Simulation summary

Within r²SCAN, KTlAl2O4 (P2_1) is found to have a net magnetic moment μ of 0.0 μ_B/atom.
Within HSE06, K2CeAg2S4 (C2/m) is found to have a calculated VBM–CBM gap of 1.4 eV.